{"compound": "LiNbO3-type ZnGeO3", "space_group": "R3c", "method": "WC", "formation energy [eV/atom]": -1.58}
{"compound": "ordered Ta0.5Nb0.5N", "space_group": "Imm2", "method": "PBEsol", "formation energy [eV/atom]": -1.37}